Relaxed structures from a DFT study of N on Ge's site at the perfect screw dislocation in Ge (Fd-3m)

They can include metastable forms and reference structures, such as a clean host or a free molecule. Learned potentials proposed many of the starting structures, and made any amorphous part.

The defect in the dipole's cell (Ge575N, charge -1), relaxed in r2SCAN:
576
Lattice="21.2816 -19.7002 2.0054 20.7081 19.7002 -2.014 0 0 16.0607" pbc="T T T"
Ge 30.172 10.243 -0.983
Ge 27.837 9.472 -0.753
Ge 13.867 6.914 -0.662
Ge 13.868 9.376 -0.733
Ge 16.183 10.228 -0.598
Ge 23.178 10.284 -0.557
Ge 16.176 12.696 -0.579
Ge 25.491 13.588 -0.602
Ge 18.555 6.141 -0.483
Ge 25.522 6.192 -0.536
Ge 20.871 6.981 -0.467
Ge 20.859 9.441 -0.52
Ge 23.169 12.745 -0.515
Ge 18.501 13.51 -0.484
Ge 25.527 3.735 -0.381
Ge 18.475 15.967 -0.359
Ge 23.223 2.889 -0.292
Ge 18.59 3.682 -0.333
Ge 20.783 16.823 -0.33
Ge 20.725 19.279 -0.08
Ge 16.451 0.378 -0.028
Ge 40.813 0.403 -0.019
Ge 14.194 -0.478 0.052
Ge 5.842 0.471 0.077
Ge 30.068 0.611 0.291
Ge 35.988 3.61 0.349
Ge 25.751 -3.663 0.417
Ge 14.117 -2.944 0.375
Ge 5.714 2.92 0.364
Ge 33.627 2.862 0.412
Ge 28.067 -2.805 0.565
Ge 8.047 3.673 0.624
Ge 11.838 -3.883 0.669
Ge 8.045 6.153 0.728
Ge 11.825 -6.304 0.75
Ge 30.459 -6.961 0.869
Ge 31.318 7.013 0.945
Ge 10.358 9.426 1.007
Ge 31.338 9.456 0.998
Ge 9.472 -6.996 1.093
Ge 10.359 6.958 1.088
Ge 32.769 -6.143 1.213
Ge 12.693 10.206 1.228
Ge 32.764 -3.658 1.303
Ge 28.973 6.296 1.27
Ge 26.677 10.288 1.304
Ge 7.07 -2.779 1.438
Ge 12.758 2.8 1.407
Ge 28.912 3.88 1.396
Ge 15.051 6.113 1.398
Ge 17.359 9.414 1.432
Ge 24.35 9.471 1.437
Ge 26.675 12.756 1.355
Ge 15.009 13.497 1.424
Ge 17.371 6.951 1.493
Ge 24.358 7.011 1.48
Ge 19.681 10.242 1.485
Ge 19.67 12.7 1.518
Ge 21.985 13.544 1.515
Ge 4.754 -3.643 1.557
Ge 35.096 -2.902 1.552
Ge 15.077 3.649 1.555
Ge 22.043 6.167 1.553
Ge 21.954 16.002 1.647
Ge 10.76 -0.571 1.674
Ge 19.761 2.857 1.716
Ge 26.664 2.927 1.652
Ge 22.066 3.707 1.702
Ge 34.973 -0.453 1.823
Ge 26.632 0.46 1.94
Ge 17.543 -0.457 2.042
Ge 24.377 -0.399 2.012
Ge 2.297 0.438 1.972
Ge 12.976 0.369 1.965
Ge 19.843 0.401 1.993
Ge 37.3 0.378 1.956
Ge 6.98 -0.342 2.107
Ge 19.979 -16.843 2.216
Ge 22.302 -15.99 2.263
Ge 22.235 -3.703 2.309
Ge 17.595 -2.916 2.28
Ge 37.222 2.827 2.291
Ge 22.305 -13.532 2.419
Ge 19.95 -7.009 2.438
Ge 15.289 -3.764 2.384
Ge 24.539 -2.846 2.355
Ge 4.531 3.739 2.37
Ge 15.316 -13.623 2.549
Ge 17.635 -12.778 2.463
Ge 24.623 -12.69 2.502
Ge 17.637 -10.317 2.521
Ge 24.625 -10.228 2.54
Ge 19.954 -9.47 2.479
Ge 15.298 -6.224 2.522
Ge 22.263 -6.161 2.45
Ge 26.951 -6.921 2.621
Ge 10.629 -2.897 2.615
Ge 32.529 3.642 2.645
Ge 12.975 -9.513 2.737
Ge 26.943 -9.38 2.682
Ge 12.987 -7.06 2.743
Ge 29.307 -3.646 2.696
Ge 29.288 -6.12 2.813
Ge 9.203 3.008 2.758
Ge 32.526 6.108 2.838
Ge 30.095 0.603 2.934
Ge 9.108 0.597 3.042
Ge 30.164 10.283 3.057
Ge 33.976 -7.038 3.218
Ge 8.301 -6.134 3.174
Ge 11.548 6.119 3.169
Ge 8.318 -3.659 3.285
Ge 31.62 -2.878 3.346
Ge 30.187 3.01 3.265
Ge 11.554 3.646 3.314
Ge 27.831 7.035 3.331
Ge 13.861 9.407 3.291
Ge 27.835 9.491 3.304
Ge 13.871 6.94 3.362
Ge 16.188 10.221 3.425
Ge 16.18 12.68 3.445
Ge 25.486 13.574 3.403
Ge 36.28 -3.746 3.548
Ge 18.548 6.137 3.531
Ge 25.516 6.206 3.495
Ge 20.867 6.975 3.549
Ge 20.855 9.435 3.495
Ge 23.175 10.275 3.46
Ge 23.166 12.736 3.499
Ge 18.499 13.513 3.531
Ge 3.55 -2.84 3.623
Ge 16.27 2.82 3.627
Ge 25.518 3.748 3.648
Ge 38.592 -2.911 3.668
Ge 23.224 2.893 3.744
Ge 18.584 3.675 3.685
Ge 18.48 15.97 3.654
Ge 20.785 16.823 3.689
Ge 38.545 -0.453 3.898
Ge 27.974 -0.337 3.887
Ge 3.388 -0.394 3.969
Ge 21.007 -0.423 4.034
Ge 16.314 0.371 3.995
Ge 23.29 0.437 4.009
Ge 33.966 0.381 3.972
Ge 40.845 0.4 3.962
Ge 20.71 19.278 3.958
Ge 13.994 -0.492 4.102
Ge 5.645 0.455 4.058
Ge 23.502 -16.808 4.244
Ge 18.834 -16.032 4.28
Ge 18.764 -3.736 4.307
Ge 21.069 -2.879 4.285
Ge 31.752 -0.558 4.297
Ge 18.821 -13.573 4.444
Ge 21.138 -12.726 4.44
Ge 18.786 -6.195 4.441
Ge 25.744 -3.641 4.428
Ge 14.115 -2.943 4.389
Ge 5.709 2.921 4.375
Ge 36.06 3.638 4.383
Ge 25.802 -13.504 4.511
Ge 21.134 -10.265 4.488
Ge 16.472 -9.499 4.548
Ge 23.453 -9.42 4.533
Ge 16.473 -7.039 4.518
Ge 23.45 -6.956 4.484
Ge 28.06 -2.774 4.548
Ge 14.151 -12.8 4.615
Ge 25.769 -6.108 4.582
Ge 11.783 -3.695 4.646
Ge 33.738 2.803 4.553
Ge 28.124 -12.686 4.69
Ge 14.157 -10.345 4.693
Ge 28.125 -10.227 4.706
Ge 7.989 3.861 4.676
Ge 11.782 -6.175 4.753
Ge 7.998 6.282 4.759
Ge 30.463 -6.98 4.889
Ge 31.359 6.943 4.926
Ge 30.454 -9.441 4.961
Ge 10.361 9.436 5.024
Ge 31.355 9.409 4.987
Ge 9.462 -6.958 5.135
Ge 10.353 6.973 5.097
Ge 32.819 -6.288 5.216
Ge 32.833 -3.869 5.286
Ge 29.042 6.15 5.277
Ge 12.691 10.219 5.276
Ge 26.66 10.316 5.331
Ge 7.079 -2.825 5.424
Ge 29.054 3.672 5.405
Ge 15.049 6.096 5.412
Ge 26.656 12.771 5.383
Ge 12.765 2.76 5.454
Ge 17.369 6.942 5.513
Ge 24.353 7.01 5.51
Ge 17.36 9.406 5.453
Ge 24.345 9.471 5.461
Ge 19.682 10.242 5.5
Ge 19.673 12.703 5.533
Ge 15.017 13.488 5.452
Ge 21.991 13.549 5.529
Ge 4.758 -3.664 5.561
Ge 35.119 -2.941 5.562
Ge 26.722 2.925 5.646
Ge 15.08 3.626 5.575
Ge 22.038 6.171 5.574
Ge 9.076 0.549 5.685
Ge 19.763 2.862 5.737
Ge 22.073 3.713 5.732
Ge 21.963 16.009 5.662
Ge 35.202 -0.484 5.863
Ge 26.84 0.475 5.918
Ge 17.54 -0.457 6.009
Ge 6.861 -0.393 5.975
Ge 24.521 -0.387 6.021
Ge 2.3 0.435 6.038
Ge 19.823 0.404 5.983
Ge 37.46 0.368 5.965
Ge 12.857 0.323 6.13
Ge 20.044 -16.846 6.24
Ge 22.349 -15.995 6.282
Ge 22.25 -3.688 6.328
Ge 17.588 -2.914 6.288
Ge 37.298 2.814 6.294
Ge 22.324 -13.535 6.433
Ge 15.284 -3.766 6.404
Ge 24.563 -2.834 6.382
Ge 4.543 3.741 6.386
Ge 17.651 -12.763 6.483
Ge 24.638 -12.691 6.517
Ge 17.647 -10.302 6.54
Ge 19.965 -9.457 6.499
Ge 19.959 -6.997 6.459
Ge 15.3 -6.225 6.531
Ge 22.275 -6.149 6.469
Ge 15.333 -13.603 6.582
Ge 24.63 -10.232 6.555
Ge 26.95 -6.947 6.629
Ge 9.198 2.875 6.625
Ge 12.977 -9.508 6.724
Ge 26.956 -9.413 6.691
Ge 12.979 -7.047 6.709
Ge 29.275 -3.654 6.68
Ge 32.523 3.621 6.718
Ge 29.274 -6.125 6.821
Ge 10.628 -3.026 6.779
Ge 31.734 -0.602 6.941
Ge 32.531 6.091 6.868
Ge 10.727 -0.616 7.061
Ge 30.192 10.207 7.074
Ge 8.282 -6.135 7.217
Ge 31.631 -3.013 7.212
Ge 11.527 6.113 7.176
Ge 33.975 -7.023 7.289
Ge 8.278 -3.663 7.344
Ge 11.51 3.638 7.297
Ge 27.857 7.016 7.296
Ge 13.868 9.37 7.303
Ge 27.846 9.468 7.285
Ge 30.224 2.89 7.436
Ge 13.865 6.91 7.371
Ge 16.185 10.215 7.444
Ge 25.487 13.591 7.434
Ge 25.541 6.189 7.505
Ge 20.856 9.443 7.514
Ge 23.174 10.287 7.478
Ge 16.183 12.678 7.47
Ge 23.165 12.748 7.519
Ge 18.503 13.508 7.55
Ge 36.291 -3.757 7.565
Ge 3.569 -2.842 7.632
Ge 18.553 6.142 7.55
Ge 20.869 6.983 7.568
Ge 38.599 -2.923 7.687
Ge 16.281 2.826 7.652
Ge 18.585 3.683 7.703
Ge 25.599 3.733 7.68
Ge 18.48 15.965 7.676
Ge 20.786 16.821 7.705
Ge 33.895 0.307 7.815
Ge 23.272 2.895 7.756
Ge 38.564 -0.475 7.949
Ge 3.525 -0.393 7.995
Ge 20.99 -0.419 8.023
Ge 27.87 -0.376 8.049
Ge 16.449 0.378 8.004
Ge 23.295 0.436 7.978
Ge 40.835 0.398 7.999
Ge 20.725 19.276 7.953
Ge 14.192 -0.479 8.084
Ge 5.843 0.471 8.109
Ge 23.52 -16.806 8.276
Ge 18.886 -16.025 8.288
Ge 18.759 -3.728 8.318
Ge 21.066 -2.875 8.297
Ge 30.09 0.56 8.344
Ge 25.761 -3.655 8.448
Ge 14.115 -2.945 8.407
Ge 5.712 2.921 8.395
Ge 36.107 3.6 8.359
Ge 18.842 -13.569 8.457
Ge 25.807 -13.5 8.539
Ge 21.153 -12.721 8.451
Ge 21.143 -10.263 8.503
Ge 23.46 -9.417 8.547
Ge 16.465 -7.038 8.535
Ge 23.454 -6.958 8.5
Ge 18.78 -6.19 8.455
Ge 33.812 2.716 8.519
Ge 14.15 -12.791 8.642
Ge 16.471 -9.499 8.566
Ge 25.775 -6.117 8.595
Ge 28.081 -2.802 8.593
Ge 14.146 -10.322 8.709
Ge 11.835 -3.884 8.7
Ge 8.045 3.674 8.655
Ge 28.12 -12.661 8.759
Ge 28.124 -10.206 8.753
Ge 11.826 -6.306 8.783
Ge 8.044 6.154 8.759
Ge 30.462 -6.958 8.901
Ge 30.46 -9.428 8.981
Ge 31.404 6.863 9.009
Ge 10.357 9.428 9.039
Ge 31.385 9.358 9.034
Ge 9.481 -7.019 9.139
Ge 10.358 6.959 9.12
Ge 32.779 -6.157 9.249
Ge 32.788 -3.676 9.34
Ge 29.023 6.264 9.296
Ge 12.693 10.205 9.263
Ge 26.681 10.283 9.338
Ge 12.752 2.799 9.437
Ge 15.049 6.111 9.43
Ge 26.676 12.752 9.386
Ge 7.065 -2.774 9.473
Ge 29.135 3.854 9.463
Ge 17.369 6.948 9.528
Ge 24.365 7.009 9.514
Ge 17.358 9.409 9.471
Ge 24.352 9.469 9.467
Ge 19.678 10.245 9.519
Ge 15.008 13.5 9.465
Ge 21.982 13.546 9.549
Ge 4.75 -3.641 9.593
Ge 35.124 -2.937 9.577
Ge 15.07 3.647 9.586
Ge 22.047 6.167 9.583
Ge 19.667 12.703 9.555
Ge 10.756 -0.572 9.704
Ge 19.767 2.857 9.743
Ge 26.807 2.923 9.7
Ge 22.076 3.706 9.73
Ge 21.951 16.004 9.684
Ge 35.019 -0.494 9.848
Ge 37.341 0.347 9.943
Ge 24.395 -0.391 10.045
Ge 2.297 0.438 10.005
Ge 12.972 0.368 9.996
Ge 19.845 0.402 10.024
Ge 26.66 0.457 9.978
Ge 17.543 -0.457 10.073
Ge 6.976 -0.339 10.143
Ge 20.06 -16.847 10.259
Ge 22.357 -15.984 10.302
Ge 22.243 -3.697 10.339
Ge 17.595 -2.916 10.313
Ge 37.312 2.787 10.287
Ge 15.288 -3.766 10.416
Ge 24.55 -2.84 10.387
Ge 4.54 3.742 10.41
Ge 22.316 -13.526 10.455
Ge 17.656 -12.777 10.493
Ge 24.633 -12.68 10.536
Ge 19.962 -9.466 10.511
Ge 19.955 -7.005 10.47
Ge 22.269 -6.156 10.481
Ge 15.343 -13.631 10.586
Ge 17.646 -10.315 10.554
Ge 24.636 -10.216 10.573
Ge 15.299 -6.226 10.557
Ge 10.626 -2.898 10.646
Ge 26.956 -9.363 10.714
Ge 26.969 -6.899 10.652
Ge 29.352 -3.594 10.727
Ge 12.986 -9.514 10.772
Ge 12.986 -7.061 10.776
Ge 29.312 -6.083 10.843
Ge 9.2 3.008 10.79
Ge 32.863 3.404 10.848
Ge 30.092 0.612 10.992
Ge 32.623 5.963 10.955
Ge 9.106 0.598 11.075
Ge 30.181 10.246 11.069
Ge 8.302 -6.139 11.204
Ge 11.548 6.119 11.199
Ge 33.978 -7.039 11.257
Ge 8.317 -3.662 11.315
Ge 11.551 3.646 11.346
Ge 13.861 9.408 11.325
Ge 27.847 9.468 11.325
Ge 31.687 -2.789 11.365
Ge 30.373 2.984 11.421
Ge 13.871 6.94 11.394
Ge 27.858 7.009 11.359
Ge 25.486 13.575 11.431
Ge 25.532 6.196 11.519
Ge 20.855 9.435 11.524
Ge 16.185 10.226 11.461
Ge 23.174 10.276 11.487
Ge 16.175 12.688 11.485
Ge 23.166 12.736 11.528
Ge 36.277 -3.737 11.595
Ge 18.547 6.133 11.56
Ge 20.865 6.975 11.575
Ge 18.494 13.519 11.568
Ge 38.592 -2.912 11.703
Ge 3.546 -2.837 11.659
Ge 16.266 2.818 11.653
Ge 18.579 3.671 11.708
Ge 25.559 3.738 11.66
Ge 18.47 15.979 11.697
Ge 20.777 16.826 11.726
Ge 23.25 2.892 11.757
Ge 38.539 -0.456 11.929
Ge 27.979 -0.342 11.937
Ge 34.103 0.625 11.916
N 34.219 2.543 11.895
Ge 3.382 -0.392 12.005
Ge 16.31 0.37 12.024
Ge 23.294 0.437 12.038
Ge 40.838 0.397 11.995
Ge 20.694 19.279 11.998
Ge 13.991 -0.494 12.132
Ge 21.01 -0.423 12.062
Ge 5.639 0.46 12.092
Ge 35.887 3.429 12.243
Ge 23.517 -16.808 12.292
Ge 18.892 -16.038 12.3
Ge 18.766 -3.738 12.337
Ge 21.071 -2.88 12.315
Ge 31.864 -0.412 12.301
Ge 14.113 -2.945 12.42
Ge 5.71 2.924 12.415
Ge 18.82 -13.585 12.483
Ge 25.805 -13.5 12.545
Ge 21.137 -12.728 12.476
Ge 21.133 -10.268 12.522
Ge 23.451 -6.957 12.515
Ge 18.786 -6.198 12.472
Ge 25.752 -3.64 12.458
Ge 14.168 -12.798 12.643
Ge 16.475 -9.506 12.581
Ge 23.453 -9.419 12.565
Ge 16.475 -7.044 12.551
Ge 25.772 -6.106 12.613
Ge 28.071 -2.775 12.583
Ge 28.127 -12.68 12.722
Ge 14.163 -10.344 12.728
Ge 28.129 -10.22 12.738
Ge 11.78 -3.697 12.675
Ge 7.99 3.862 12.712
Ge 11.781 -6.178 12.783
Ge 8 6.284 12.79
Ge 30.467 -6.963 12.919
Ge 30.457 -9.429 12.992
Ge 31.385 6.921 12.991
Ge 31.354 9.391 13.009
Ge 9.469 -6.983 13.149
Ge 10.355 6.977 13.127
Ge 10.362 9.441 13.053
Ge 32.817 -6.258 13.243
Ge 32.824 -3.829 13.312
Ge 29.055 6.125 13.31
Ge 12.689 10.232 13.303
Ge 26.662 10.31 13.348
Ge 7.078 -2.82 13.45
Ge 15.05 6.095 13.442
Ge 26.659 12.766 13.404
Ge 12.766 2.76 13.483
Ge 29.052 3.645 13.485
Ge 17.37 6.941 13.542
Ge 24.351 7.008 13.525
Ge 17.361 9.405 13.481
Ge 24.346 9.468 13.482
Ge 19.683 10.242 13.529
Ge 14.998 13.536 13.468
Ge 4.758 -3.664 13.59
Ge 35.079 -2.839 13.562
Ge 15.082 3.626 13.604
Ge 22.036 6.169 13.594
Ge 19.674 12.704 13.562
Ge 21.992 13.548 13.559
Ge 9.076 0.551 13.717
Ge 26.709 2.922 13.681
Ge 22.065 3.711 13.736
Ge 21.964 16.009 13.692
Ge 19.758 2.858 13.753
Ge 35.174 -0.343 13.898
Ge 17.538 -0.46 14.037
Ge 6.861 -0.389 14.004
Ge 19.821 0.401 14.009
Ge 37.467 0.368 14.015
Ge 26.831 0.474 13.96
Ge 24.514 -0.394 14.052
Ge 2.287 0.435 14.074
Ge 12.857 0.323 14.161
Ge 20.033 -16.851 14.288
Ge 22.341 -15.998 14.325
Ge 17.587 -2.916 14.317
Ge 37.135 2.794 14.296
Ge 15.283 -3.769 14.433
Ge 22.244 -3.701 14.357
Ge 24.558 -2.843 14.41
Ge 4.534 3.74 14.424
Ge 22.32 -13.539 14.468
Ge 17.578 -12.855 14.517
Ge 24.635 -12.692 14.55
Ge 19.934 -9.494 14.529
Ge 19.943 -7.024 14.489
Ge 22.263 -6.166 14.498
Ge 15.224 -13.74 14.607
Ge 17.608 -10.366 14.571
Ge 24.629 -10.233 14.586
Ge 15.298 -6.229 14.561
Ge 32.356 3.641 14.551
Ge 26.955 -9.412 14.722
Ge 12.977 -7.051 14.739
Ge 26.951 -6.944 14.66
Ge 29.274 -3.644 14.717
Ge 9.203 2.876 14.657
Ge 12.971 -9.512 14.755
Ge 10.63 -3.025 14.808
Ge 29.274 -6.117 14.854
Ge 31.734 -0.543 14.946
Ge 32.451 6.07 14.99
Ge 10.728 -0.615 15.092
Ge 8.281 -6.134 15.226
Ge 31.619 -2.962 15.232
Ge 11.529 6.115 15.205
Ge 33.967 -7.005 15.315
Ge 11.514 3.639 15.327
Ge 27.837 7.02 15.308
Ge 8.279 -3.663 15.361
Ge 36.251 -3.69 15.578
Ge 30.19 2.982 15.572
Ge 38.578 -2.905 15.727
Ge 3.57 -2.842 15.661
Ge 16.285 2.826 15.679
Ge 33.841 0.419 15.874
Ge 38.538 -0.459 16.017
Ge 3.524 -0.393 16.024
Ge 23.281 0.431 16.003
Ge 20.981 -0.426 16.05
Ge 27.867 -0.372 16.087
Ge 23.507 -16.807 16.318
Ge 18.771 -16.037 16.29
Ge 18.755 -3.736 16.347
Ge 21.06 -2.882 16.325
Ge 18.813 -13.585 16.488
Ge 21.131 -12.735 16.478
Ge 21.129 -10.276 16.531
Ge 23.446 -6.967 16.53
Ge 18.773 -6.2 16.484
Ge 25.805 -13.501 16.57
Ge 16.452 -9.517 16.594
Ge 23.448 -9.427 16.576
Ge 16.459 -7.052 16.563
Ge 25.766 -6.125 16.625
Ge 14.071 -12.828 16.678
Ge 14.129 -10.35 16.733
Ge 28.119 -12.662 16.789
Ge 28.123 -10.208 16.783
Ge 30.459 -9.43 17.01
